TlHTe [P-1]; HSE06+D3; volume 30.7 Å3/atom
monoclinic CaCdAg₄S₄ [C2/m, monoclinic]; DFT (LDA); arithmetic mean of the Voigt and Reuss shear moduli 22.71 GPa; E_VRH 62.87 GPa; ν (Hill average) 0.384; longitudinal sound velocity v_l (polycrystalline) 4.392 km s⁻¹; transverse acoustic velocity v_T in polycrystalline form 1.903 km s⁻¹; Θ_D (elastic) 240.4 K
orthorhombic Mg₂VAs₃ [Cmc2₁, orthorhombic]; DFT-PBEsol; Θ_D (elastic) 160.3 K
tetragonal LaRuRh₂B [P4/mmm, tetragonal]; DFT-r2SCAN; ρλ figure of merit for c-axis transport 8.939 10⁻¹⁶ Ω m²
Rh2Ni3 [Immm], -1.5% biaxial strain in the (100) plane, other dimensions held; DFT (LDA); magnetization M 0.00 μ_B/atom
orthorhombic CaRh₂C₂ [Fddd, orthorhombic]; DFT-r2SCAN; N(E) within ~0.2 eV of E_F 0.438 states/eV per atom
rhombohedral Ge₃Pb₃C₂ [R3m, rhombohedral]; DFT (LDA); volume 20.0 Å3/atom
monoclinic Ba₂SnPbO₆ [C2/m, monoclinic], uniaxial strain ∥ [100]: -1%; DFT-PBEsol; softest optical mode frequency at q = 0 (negative if unstable) 57.22 cm-1
RbNbS3 [Amm2]; optB88-vdW (remark: doubtful: it includes the strain energy of another functional's geometry); formation energy per atom -1.23 eV per atom
RbC2N2Br [C2/m], -2.25% biaxial strain in the (001) plane, other dimensions held; DSH; computed minimum direct band gap 9.465 eV
orthorhombic VW₃ [Immm, orthorhombic]; WC; N(E) within ~0.2 eV of E_F 0.424 states/eV per atom; Fermi velocity averaged over the Fermi surface 6.970 10⁵ m/s; energy per atom referenced to the Fm-3m structure 6.24 meV per atom
monoclinic NaInSTe [Cc, monoclinic]; DFT-HSE06; average nearest-neighbor distance at the 4-coordinate Na site 2.961 Å
ScZnGaSi [Pmmm]; DFT-PBEsol; bulk resistivity at room temperature 13.1 micro-ohm cm
WC-type ZrSe; PET-OMAD-S (machine-learned potential); elastic stiffness c44 117.3 GPa; ν (Hill average) 0.234; longitudinal sound velocity v_l (polycrystalline) 5.556 km s⁻¹; transverse acoustic velocity v_T in polycrystalline form 3.275 km s⁻¹; Θ_D (elastic) 401.8 K
GaAl2B2N5 [R3m]; DFT-PBEsol; electron effective mass 0.42 m_0
orthorhombic Hf₃C [Immm, orthorhombic]; DFT-r2SCAN; N(E) within ~0.4 eV of E_F 0.693 states/eV per atom; highest Γ-point phonon frequency of the simulation cell 601.1 cm-1